- Sn2Th3N (#127): r2SCAN formation energy -0.91 eV/atom
- PbSrBa (#62): r²SCAN+rVV10 density 5.76 g/cm³, energy above competing phases -20 meV/atom, cohesive energy 3.18 eV/atom
- LiFeI4 (P-42c): r²SCAN+rVV10 density 4.20 g/cm³, energy above competing phases 1 meV/atom, cohesive energy 2.71 eV/atom
- BeMg3Se4 (#121), compare: mixture: RPBE volume in RPBE 24.97 Å³ per atom, formation energy in RPBE -1.069 eV per atom